Computed values

BEEF-vdW predicts that a neutral carbon-on-arsenic antisite defect ($\mathrm{C_{As}}$) in TiNbCAs in P$\bar{3}$m1 (32-atom supercell) has a density of states within about 0.4 eV of the Fermi level of 0.337 states/eV per atom.
rVV10 predicts that a neutral vacancy on the germanium sublattice ($\mathrm{V_{Ge}}$) in GaGeSb in P$\bar{3}$m1 (24-atom supercell) has a density of states within about 0.4 eV of the Fermi level of 0.295 states/eV per atom.
r²SCAN+SOC gives a neutral hafnium-on-zirconium antisite defect ($\mathrm{Hf_{Zr}}$) in Hf$_2$ZrAl in P4/mmm (32-atom supercell) a density of states within about 0.4 eV of the Fermi level of 0.784 states/eV per atom.
DFT (PBEsol) predicts that a sodium atom occupying a calcium lattice site ($\mathrm{Na_{Ca}}$) in SrCaGaSi in Amm2 (1/7 substitution) (remark: doubtful: it relaxed to a cell whose proportions differ from the given one's by over 8%) has a density of states within about 0.4 eV of the Fermi level of 0.432 states/eV per atom.